First-principles data

When ZrTaNb2 in No. 225 is calculated with r2SCAN meta-GGA, the a is 6.728 angstrom, the theoretical density is 9.989 g cm⁻³ and the mean nearest-neighbour distance is 2.913 angstrom.
When Ta2ZnC in No. 166 is calculated with r2SCAN meta-GGA, the heat of formation is -0.4 eV atom⁻¹.
When BeZn2STe2 in P63mc (+3% biaxial strain in the (11-20) plane, other dimensions held) is calculated with r2SCAN meta-GGA, the theoretical smallest direct gap is 0.779 eV.
When GdGaO3 in R3c is calculated with DFT (PBEsol), the magnetic moment per atom is 1.4 μB per atom.
We ran HISS+SOC on NiB4 in R-3m and found that its average DOS within approximately ±0.2 eV of the Fermi level is 0.091 states/eV per atom.
When MgGa2SiN4 in No. 121 (-1.5% isotropic strain within the (001) plane) is calculated with r2SCAN0, the theoretical energy band gap is 5.4 eV.
We ran HSE06 hybrid DFT on KMg4Bi3 in No. 166 and found that its theoretical smallest direct gap is 0.460 eV.
We ran HSE06 hybrid DFT on CoAu2In2 in No. 156 (remark: doubtful) and found that its heat of formation is -0.2 eV atom⁻¹.
We ran HSE06 hybrid DFT on ordered Ge0.625Si0.375 in No. 8 and found that its volume is 22 Å³/atom.
We ran HSE06 hybrid DFT on WFe2 in No. 227 (remark: without LO-TO splitting) and found that its highest Γ-point phonon frequency is 442 cm-1.
When Li2SrGeSe2S2 in No. 42 is calculated with HSE06 hybrid DFT (remark: without LO-TO splitting), the highest Γ-point phonon frequency is 400 cm-1.
We ran r2SCAN+rVV10 on HfTi4S10 in C2/m (-0.8% biaxial strain in the (001) plane) (remark: without LO-TO splitting) and found that its highest Γ-point phonon frequency is 379 cm-1.
When ordered Mg0.5Cd0.25Hg0.25Se in No. 6 (cell parameters taken from Mg2CdHgTe4) is calculated with HSE06 hybrid DFT, the theoretical energy band gap is 1.4 eV.
When ordered BaMg1.5Cd0.5Ge2 in No. 21 is calculated with HISS, the average DOS within approximately ±0.4 eV of the Fermi level is 0.175 states/eV per atom and the ΔE_mix vs. I4/mmm BaMg2Ge2 and I4/mmm BaCd2Ge2 is -9.130 meV per atom.
We ran rev-vdW-DF2 on ordered Zn0.5Hg0.5Se0.5Te0.5 in No. 156 (+1.5% isotropic strain within the (001) plane) and found that its volume is 31 Å³/atom.
We ran PBEsol+DMFT on Mg2RuAl in P63/mmc and found that its largest long-lived d-shell local moment in the paramagnetic state is 0.063 Bohr magnetons, its largest instantaneous d-shell moment m_inst is 1.297 Bohr magnetons and its effective mass enhancement is 1.083.
We ran r2SCAN+rVV10 on ZrHf2S2Se4 in No. 5 and found that its lowest optical phonon frequency at Γ (imaginary shown as negative) is 57.44 cm-1.
When Rb2LiRhBr6 in No. 164 (+3% [11-20] uniaxial strain) is calculated with DFT (PBEsol) (remark: without LO-TO splitting), the highest Γ-point phonon frequency is 290 cm-1.
We ran HSE06 hybrid DFT on CaIn2PbBr6 in R3 and found that its theoretical energy band gap is 3.8 eV.
When fcc copper (+2% [110] uniaxial strain) is calculated with HSE06 hybrid DFT, the theoretical energy band gap is 0.0 eV. Experiment gives unstrained Cu (Fm-3m) a band gap of 0 eV (a metal, no gap).
We ran DFT-LDA on CdI2-type hafnium diselenide (-0.8% [1-100] uniaxial strain) (remark: without LO-TO splitting) and found that its highest Γ-point phonon frequency is 222 cm-1.
We ran PET-OMAD-S (machine-learned potential) on ordered Ga0.25Al0.75Sb in No. 121 and found that its bulk modulus is 47 GPa.
We ran r2SCAN meta-GGA on ZnBr3 in C2 (on the lattice of CdBr3) (remark: doubtful: it relaxed to a cell whose proportions differ from the given one's by over 8%) and found that its lowest optical phonon frequency at Γ (imaginary shown as negative) is 31.49 cm-1.
When In2B3P4As in No. 160 is calculated with r2SCAN meta-GGA, the theoretical density is 4.457 g cm⁻³, the mean nearest-neighbour distance is 2.138 angstrom, the a is 3.594 angstrom, the lattice parameter c is 46.05 angstrom and the mean In-site bond distance (CN = 4) is 2.441 angstrom.